Calculated properties

Task: estimate the B1WC result for BaAg2SnS4 [I222] (-3.6% uniaxial strain along [010], other dimensions held).
Answer: calculated band gap 1.30 eV
When unstrained BaAg2SnS4 (orthorhombic, I222) is measured, the band gap is 1.88 eV (single crystal).

Task: estimate the DFT-LDA result for Bi2Ba2O5 [P21/c].
Answer: calculated band gap 1.75 eV

Task: estimate the optB86b-vdW result for ordered ScZr0.5Ti0.5In [P-3m1].
Answer: calculated band gap 0.00 eV

Task: estimate the HSE06 hybrid DFT result for GaIrCa2N [P4/mmm].
Answer: calculated band gap 0.00 eV

Q: What does r2SCAN+D3(BJ)-ATM give for GaLa5 [Cmmm]?
A: The calculated band gap is 0.00 eV.

Q: What does DFT (PBEsol) give for ordered Ba0.5Sr0.5Ru2P2 [Cmmm]?
A: The calculated band gap is 0.00 eV.

Task: estimate the r2SCANh result for Zn3Hg2MgS6 [P3m1].
Answer: calculated band gap 1.84 eV

Q: What does HISS give for LiSi2Sb3 [Imm2] (remark: doubtful)?
A: The calculated band gap is 0.22 eV.

Q: What does rev-vdW-DF2 give for Li2SiSSe2 [Imm2]?
A: The calculated band gap is 0.52 eV.

Task: estimate the HSE06 hybrid DFT result for VNb3P4 [P3m1] (on the lattice of Hf3VP4).
Answer: calculated band gap 0.00 eV

Q: What does GW (G0W0 from r2SCAN) give for MgS2 [Pa-3] (-2% biaxial strain in the (001) plane)?
A: The calculated band gap is 4.26 eV.

Q: What does evGW0@PBEsol give for AuBS2 [P21]?
A: The calculated band gap is 1.49 eV.

Q: What does HSE06 hybrid DFT give for epsilon-bismuth sesquioxide?
A: The calculated band gap is 3.27 eV.
As measured, Bi2O3 (phase not stated) has a band gap of 2.8 eV (n-type).

Task: estimate the HSE06 hybrid DFT result for IrAl7 [Cmmm].
Answer: calculated band gap 0.00 eV

Q: What does MS1 give for TiW2S5Te [Cm]?
A: The calculated band gap is 0.26 eV.

Task: estimate the DFT-LDA result for Ga2Al3O8 [C2/m].
Answer: calculated band gap 0.00 eV